Simulation summary

amorphous LaAlO3, reaction Al-O + CH3OH → Al-OCH3 + H-O of one molecule with one Al-O bond, at one 1.75 Å bond picked as typical, with the attacked Al bonded to 4 O, and the leaving O to 2 Al and 2 La at angles of 85°, 121° and 126° to the bond, in the product by r2SCAN+rVV10 (remark: a learned potential made the glass; other bonds change too; the attacked bond doesn't fully break) -> interatomic distance from the attacked Al center to the leaving-group O 1.97 Å, Al(attacked)–O(molecule) distance 1.92 Å, interatomic distance between the reacting molecule's O and the migrating H 3.48 Å, r(leaving O···transferred H) 0.98 Å